Computed values

With r2SCAN+D3, we obtain for TeF₄ in P2₁2₁2₁, #19 a wavenumber of the strongest IR band of 163 cm^-1, an integrated intensity of the strongest infrared band of 214 km/mol per formula unit, a ΣI_IR/V (all modes) of 24.03 km/mol per Å³, an IR intensity ratio I_max/ΣI of 12 % and a highest Γ-point phonon frequency without LO–TO splitting of 674 cm^-1. Calculations on cubic perovskite AgMgF3 in Pm-3m with r2SCAN+rVV10 (remark: with a line 97% as strong at 266 cm⁻¹) yield a wavenumber of the strongest IR band of 560 cm^-1. Calculations on RbSr2BiO5 in P21/c with r2SCAN+rVV10 (remark: with a line 80% as strong at 351 cm⁻¹) yield a wavenumber of the strongest IR band of 271 cm^-1. With r2SCAN+rVV10, we obtain for SbSe₂ in C2/m, #12 a wavenumber of the strongest IR band of 37 cm^-1, an integrated intensity of the strongest infrared band of 572 km/mol per formula unit, a ΣI_IR/V (all modes) of 14.00 km/mol per Å³, an IR intensity ratio I_max/ΣI of 50 % and a highest Γ-point phonon frequency without LO–TO splitting of 261 cm^-1.